Calculated properties

r2SCAN gives In2RhY (Cmcm, No. 63) a density of 8.08 g/cm³, an energy above competing phases of -5 meV/atom, a cohesive energy of 4.32 eV/atom and a states at Fermi level of 0.55 per eV per atom.
r2SCAN gives Ga3Na3Te2O12 (Ia-3d, No. 230) a density of 5.09 g/cm³, an energy above competing phases of -34 meV/atom and a cohesive energy of 4.27 eV/atom.